Computed values

Within hybrid DFT (HSE06), a pair made of a platinum substitutional and sodium in an interstitial position (Pt_Si–Naᵢ) in c-Si (net spin 1 μB at charge 0 and 0 μB at charge -1) (remark: the spin is unsure; such values missed their lab check) is found to have an emission FWHM at 0 K for hole capture in charge state -1 of 0.12 eV.
Within HISS, interstitial hafnium (Hfᵢ) in monoclinic HfO₂ (net spin 1 μB at charge +1 and 0 μB at charge 0, in a metastable form at charge +1) (remark: the host also self-traps holes; such values missed their lab check) is found to have an emission FWHM at 0 K for hole capture in charge state 0 of 0.45 eV.
Substitutional oxygen on the nitrogen site (O_N) in β-Si₃N₄ [P6₃/m] (on the N site with 3 Si neighbours at a mean 1.74 Å, net spin 1 μB at charge -2 and 0 μB at charge -3, in a metastable form at charge -2) was studied in DFT (r2SCAN) (remark: it has rearranged away from the named sites; one charge is never the lowest (negative U); such values missed their lab check), where its emission FWHM at 0 K for electron capture in charge state -2 equals 0.60 eV and its emission FWHM at 0 K for hole capture in charge state -3 equals 0.59 eV.
Substitutional niobium on the silicon site (Nb_Si) in 4H-SiC [P6₃mc] (on the quasi-cubic site of Si, net spin 0 μB at charge +1 and 1 μB at charge 0) was studied in DD-r2SCAN (remark: such values missed their lab check), where its emission FWHM at 0 K for electron capture in charge state +1 equals 0.34 eV and its emission FWHM at 0 K for hole capture in charge state 0 equals 0.37 eV.
A pair made of substitutional hafnium on the silicon site and hydrogen in an interstitial position (Hf_Si–Hᵢ) in alpha-quartz SiO₂ [P3₂21] (net spin 0 μB at charge +1 and 1 μB at charge 0) was studied in DD-r2SCAN (remark: one charge is never the lowest (negative U); such values missed their lab check), where its emission FWHM at 0 K for electron capture in charge state +1 equals 0.59 eV and its emission FWHM at 0 K for hole capture in charge state 0 equals 0.66 eV.